formula; symmetry; case; theory; result
KLaC2O6; Cm; +3% biaxial strain in the (001) plane; rSCAN; computed band gap 4.60 eV
rutile ZnF2; P42/mnm; +1.5% uniaxial strain along [001]; DFT (LDA); "hole mass (harmonic mean over directions) 2.830 m_e; energy relative to the unstrained cell 0.975 meV/atom; uniaxial stress, positive in tension 1.843 GPa"
In3GaN4; P-43m; +1.5% biaxial strain in the (001) plane; PET-OMat-S+D3(BJ) (machine-learned potential); "energy relative to the unstrained cell 3.377 meV/atom; mean in-plane stress, positive in tension 2.445 GPa"
FeCo3; Pm-3m; -; DFT (LDA); "density of states within about 0.2 eV of the Fermi level 1.306 states/eV per atom; spin polarisation near the Fermi level -44.83 %; largest spin moment on one atom 2.449 μB"